[PBEsol on HSE06 geometries] low quartz (SiO₂), Mg_{Si}–C_{O} pair, charge 0, spin 1, about C1 symmetry, nucleus: C with 1 O at 1.35 Å and 1 Si at 1.84 Å, part of the defect and with the most spin (remark: the ground state is unsure): isotropic ¹³C hyperfine coupling constant = 159 MHz, anisotropic ¹³C HFC A_aniso (A∥ = A_iso + 2A_aniso) = -36.6 MHz, Voronoi spin population of the atom = 1.497 electrons